SiO2 on Si0.75Ge0.25(001) strained to Si, Si dangling bond (backed by two Si and one Ge, a model of the Pb1 centre) with added SH near the interface, 1.0 Å into the Si0.75Ge0.25 from interface 1 by DFT-r2SCAN (remark: one site in one model; the passivant also bonds to other atoms; its depth differs with its charge; this method missed its lab check) -> equilibrium S-H bond length, charge state 0 1.349 Å, harmonic S-H stretch wavenumber, charge state 0 2624 cm^-1, anharmonic S-H stretch LVM frequency, charge state 0 2527 cm^-1, harmonic S-D bond-stretching wavenumber, charge state q = 0 1884 cm^-1, anharmonic stretch wavenumber of the S-D bond, charge 0 1834 cm^-1